Within ωB97X-D3(BJ), the gas-phase abstraction GeH4 + Cl → GeH3 + HCl is found to have an entropy change of the reaction at 298 K and 1 bar of 34.2 J/(mol K) and a change in zero-point energy on reaction of -7.5 kJ mol⁻¹.

Within optB88-vdW//rev-vdW-DF2, PF₃_ads on rhodium (211) (remark: the same calculation in rev-vdW-DF2 missed its lab check) is found to have a binding energy to the surface (negative if bound) of -1.85 eV and an E_f [HF(g)/PH₃(g)/H₂(g) reference] of -3.39 eV.

Within r2SCAN+rVV10, wurtzite-type AlN with scandium substituted on 8.33% of the cation sites ((0001) film, 0% biaxial strain, one Al₄₄Sc₄N₄₈ SQS) is found to have a crystal density of 3.310 g/cm^3, an effective polar phonon frequency perpendicular to the c axis of 661 cm^-1 and an effective polar phonon frequency along the c axis of 588 cm^-1.

Within HSE06 on r2SCAN+rVV10 geometries, a freestanding Hf₀.₅Zr₀.₅O₂ membrane with (110) faces and 8 cation layers, derived from the monoclinic P21/c polymorph (ordered in alternate Hf and Zr planes, both in-plane lattice constants strained by -3%, zero adsorbate coverage) (remark: not checked against measurements) is found to have a specific surface energy (mean of both faces, relative to the equally strained crystal) of 1.58 J m-2, a formation energy from unstrained monoclinic (P21/c) bulk of 523.2 meV per cation, a total energy of the uncleaved crystal at matching strain relative to that of undeformed monoclinic bulk (space group P21/c) of 79.5 meV per cation and a vacuum-level difference ΔE_vac between the two sides (absolute value) of 0.04 eV.

Interstitial Ta (Taᵢ) in 4H-SiC (P6₃mc, hexagonal) (4H polytype, charge state -1) was studied in r²SCAN (remark: such values missed their lab check; the frozen core may make Si's shifts 10 to 20% too large), where its Si 2p ΔBE (initial state, defective minus perfect crystal, 3-atom average at 2.3 Å from the defect center) equals -0.22 eV, its Si 2p ΔBE (initial state, defective minus perfect crystal, 3-atom average at 2.4 Å from the defect center) equals -0.41 eV, its Si 2p ΔBE (initial state, defective minus perfect crystal, 3-atom average at 3.7 Å from the defect center) equals -0.40 eV and its Si 2p ΔBE (initial state, defective minus perfect crystal, 3-atom average at 4.0 Å from the defect center) equals -0.69 eV.

Within B3LYP-D4/C-PCM with no outer waters, [Si(C₂H₄NO₂)(OH)₅]2- in aqueous media (octahedral, singlet, ligand bound by 1 amine N; ligand, in any protonation state: glycinate) is found to have a highest ν_harm of 3834 cm^-1.

Within LAK on r2SCAN geometries, an O atom (neighbours Ga at 1.88 Å (which has 4 O), Ga at 1.92 Å (5 O), Ga at 1.93 Å (4 O), Zn at 2.30 Å (5 O); 2.41 Å from the defect) at interstitial H (charge -1; as H on metal; nearest metals Ga at 1.7 Å, Zn at 1.7 Å, Ga at 2.5 Å, Zn at 2.7 Å and Ga at 3.0 Å) in a-InGaZnO (In:Ga:Zn = 1:2:1) (remark: such values missed their lab check; a learned potential made the glass; usually not the lowest form at this charge; includes a lasting rearrangement of the glass) is found to have a C_Q(¹⁷O) of 3.98 MHz and an asymmetry parameter of the nuclear quadrupole interaction of 0.32.

An ordered monolayer of the thiol C8H18S (R-SH → RS* + ½ H2, R = octyl) on (111) face of bare platinum (2-molecule cell, 4.28 molecules/nm²) was studied in optB88-vdW on rev-vdW-DF2 geometries (remark: this kind of calculation missed its lab check; such changes were mostly too negative; noisy by about 0.05 eV), where its work function change upon coating equals -2.18 eV.

Within r2SCAN+rVV10, the reaction Si-Si + H2 → Si-H + H-Si of one molecule with one Si-Si bond in hydrogenated amorphous SiC with 42 atomic percent hydrogen (simulated as Si₄₀C₄₄H₆₀) (at one 2.49 Å bond picked for a low product, with the attacked Si bonded to 3 C and 1 Si, and the leaving Si to 1 H, 2 C and 1 Si at angles of 96°, 107° and 119° to the bond, with the molecule beside it, before it reacts) (remark: the glass is a bond-switching model) is found to have a Bader atomic charge Q of the attacked silicon centre of 1.96 e, an atoms-in-molecules (AIM) net charge of the leaving silicon of 2.10 e, an atoms-in-molecules (AIM) net charge of the molecule's attacking hydrogen of 0.02 e and a net Bader charge on the transferring H of -0.07 e.

a free film of α-PbO2-type (Pbcn) TiO2 (bare, from bulk and surface energies alone) was studied in one-shot HSE06 on r2SCAN+rVV10 orbitals and geometries (remark: the same calculation in r2SCAN+rVV10 missed its lab check; probably wrong, as the bulk phases come out in the wrong order), where its thickness above which it is more stable than the rutile (P42/mnm) phase (at that phase's density) equals 23 nm.

Within harmonic transition-state theory on RPBE//rev-vdW-DF2, the reaction Cu(hfac)* + H* → Cu* + Hhfac* on Cu(111) (Hhfac: hexafluoroacetylacetone (enol), hfac: hexafluoroacetylacetonate) (remark: the saddle has no imaginary mode on a rigid slab; the saddle is only one stage's, and another may be higher; DFT didn't follow the whole path) is found to have a log10(kf/s⁻¹) at 200 °C, per site at unit coverages of -10.7, a log10(kf/s⁻¹) at 300 °C, per site at unit coverages of -6.7, a log10(kf/s⁻¹) at 400 °C, per site at unit coverages of -3.9 and a log10 of the reverse rate coefficient in s⁻¹ per surface site at 300 °C, for unit coverages of the reacting species of -0.3.

Within LAK on r2SCAN geometries, an O atom (bonded to 2 In and 1 Ga; 2.71 Å from the defect) at an O vacancy holding one H (charge +1; as H on metal; the missing O was bonded to 2 In, 1 Ga and 1 Zn; nearest metals Ga at 2.0 Å, Zn at 2.2 Å, In at 2.4 Å, In at 2.6 Å and In at 2.8 Å) in a-InGaZnO (In:Ga:Zn = 4:1:1) (remark: such values missed their lab check; a learned potential made the glass) is found to have a C_Q(¹⁷O) of 4.71 MHz.

Interstitial Na in TiAlN2 (I41/amd) (an ordered alloy) was studied in PBEsol on r2SCAN geometries (remark: not checked against measurements; a lower, disordered structure isn't counted; it pushes an atom of Al off its site), where its impurity formation energy of Na with μ_Na = E_bulk(Na) equals 9.41 eV.

dissociation of adsorbed cyclo[CH₂CH₂CH₂CH₂CH₂CH] into cyclo[CH₂CH₂CH₂CH₂CHCH]* and H* on Mo(321) was studied in RPBE//rev-vdW-DF2, where its Ea from the adsorbed reactant equals 0.36 eV.

The reaction Si-H* + MoOF4 → Si-F* + MoHOF3 on H-passivated Si(100)-2×1 with each dimer atom bonded to one H (supercell area of 1.18 nm²) was studied in r2SCAN+rVV10 (remark: this method missed its lab check on barriers), where its apparent activation energy relative to the separated reactants equals 0.41 eV.

Within PBE0-D3(BJ) on r2SCAN+rVV10 geometries, the reaction Si-H + H2S → Si-SH + H2 of one molecule with one Si-H bond in hydrogenated silicon nitride glass (SiN:H, H atomic fraction 20%) represented by Si₄₄N₆₂H₂₆ (mean value for 3 representative bonds) (remark: the same calculation in r2SCAN+rVV10 missed its lab check on reaction energies; the glass is a bond-switching model) is found to have a reaction energy E_rxn (w.r.t. the isolated molecule and bare glass, by-product outgassed, negative if downhill) of -0.20 eV.

θ-CuAl₂ with Ni substituted on Cu sites at the (101)[010] symmetric tilt grain boundary (solute coverage of one atom per 0.92 nm²) was studied in r²SCAN (remark: not checked against measurements; a lower structure of the clean boundary exists), where its Rice-Wang ΔW_sep per solute, most favorable free-surface site on either side of the fracture (< 0 embrittling) equals 0.12 eV, its change in work of separation per unit area (solute at its most stable site on either fracture surface) equals 0.02 J m-2 and its free-surface segregation energy ΔE_seg^FS in CuAl₂, relative to the solute on a substitutional bulk site, for the most stable site on either fracture surface (negative = segregation favored) equals 0.01 eV.

GaAs (F4̄3m, cubic) (under (110)[11̄0] shear, all other stress components relaxed) was studied in r²SCAN, where its strain energy at 21% shear strain equals 98.6 meV/atom, its strain energy at 24.5% shear strain equals 131.4 meV/atom, its strain energy at 28% shear strain equals 167.4 meV/atom, its strain energy at 31.5% shear strain equals 205.6 meV/atom, its strain energy at 35% shear strain equals 245.2 meV/atom and its strain energy at 38.5% shear strain equals 285.7 meV/atom.

the Σ31 (51-60) twin boundary in WC-type TaN was studied in r²SCAN (remark: not checked against measurements; a lower structure may exist), where its ideal work of separation equals 3.74 J m-2.

An Al vacancy defect (Vac_Al) in Ni₂Al₃ (P3̄m1, trigonal) (Wyckoff multiplicity 2, site symmetry 3m.) was studied in r²SCAN, where its relaxation volume V_rel calculated with a supercell of 135 lattice sites equals -3.3 Å^3.

Within PBE0-D3(BJ)//ωB97X-D3(BJ), dissociative ionization of gaseous AgO by electron impact to give Ag + O⁺ + 2 e⁻ (remark: not checked against measurements) is found to have a thermochemical threshold at 0 K of 15.74 eV.

An ordered monolayer of the sulfonic acid C8H18O3S (R-SO3H → RSO3* + H*, R = octyl, H* on a surface anion) on bare α-Al2O3(0001) (3.41 molecules per nm², 2 per cell) was studied in BEEF-vdW on rev-vdW-DF2 geometries (remark: this kind of calculation missed its lab check; such changes were mostly too negative), where its change in work function after coating, taken as the vacuum-level step with band bending neglected equals 0.04 eV.

Within r2SCAN + T-matrix and Boltzmann transport, an Y substitutional (Y_Ge) in Ge-I (+1 charge state, Y displaced from the lattice site on relaxation, without phonon–carrier scattering) (remark: this method missed its lab check on dopants that give free carriers; rough, as it's largely extrapolated to long waves; rough, as an atom is too loosely held to be harmonic; sensitive to a small gap between the defect's levels) is found to have a 300 K lattice thermal conductivity at a defect density of 1E21 cm-3 of 6.80 W/(m K).

Cl_i in a-In-Ga-Zn-O (In:Ga:Zn = 3:2:1) (charge -1, as a chloride ion, with Cl bonded to In at 2.59 Å, In at 2.86 Å) was studied in r²SCAN (remark: a learned potential made the glass), where its ω_max of the defect (harmonic, host fixed) equals 246 cm^-1 and its QTAIM charge of that Cl atom equals -0.68 e.